compound & case & theory & remark & result \\
\hline
AlN (aluminium nitride) & interstitial indium (In_i) diffusion, q=+3 & RPA+ on r²SCAN's orbitals & r2SCAN's barrier changed by +0.38 eV from the smaller supercell to the larger, so it may not be converged in the cell's size; In r2SCAN a form with the displaced host atom further from the guest, or the host further rearranged, lies up to 0.3 eV below the lowest compact form; this method missed its lab check & Em in the (0 0 1) plane 2.01 eV \\
GaSb (gallium(III) antimonide) & interstitial tungsten (W_i) diffusion, q=0 & DFT-r2SCAN & At the highest saddle the closed shell isn't the lowest electronic state; If the spin changes on the way, to 2 unpaired electrons, the barrier in r2SCAN in the smaller cell could be as low as 1.24 eV; In r2SCAN, in the smaller cell, this record's own spin lies at only 1.50 eV at the highest saddle of the path with 2 unpaired electrons; If the spin changes on the way, to 4 unpaired electrons, the barrier in HSE06 could be as low as 1.10 eV & Em (3D) 1.81 eV \\